Computed values

[HSE] sapphire (Al2O3), defect pair of Ge incorporated on the Al sublattice and N incorporated on the O sublattice (remark: Ge_Al–N_O(+4) may not be converged): net spin magnetic moment ms at defect charge +4 = 0 Bohr magnetons
[HSE] rutile GeO2 in P42/mnm, As on Ge's site next to a vacancy of O: net spin magnetic moment ms at defect charge +3 = 0 Bohr magnetons, net spin magnetic moment ms at defect charge +1 = 0 Bohr magnetons, net spin magnetic moment ms at defect charge -1 = 0 Bohr magnetons
[HSE] alpha-quartz O2Si, defect pair of Al incorporated on the Si sublattice and C incorporated on the Si sublattice: net spin magnetic moment ms at defect charge +1 = 2 Bohr magnetons, net spin magnetic moment ms at defect charge 0 = 1 Bohr magnetons, net spin magnetic moment ms at defect charge -1 = 0 Bohr magnetons
[HSE] wurtzite AlN in P63mc, Zn on Al's site: net spin magnetic moment ms at defect charge +1 = 2 Bohr magnetons, net spin magnetic moment ms at defect charge 0 = 1 Bohr magnetons, net spin magnetic moment ms at defect charge -1 = 0 Bohr magnetons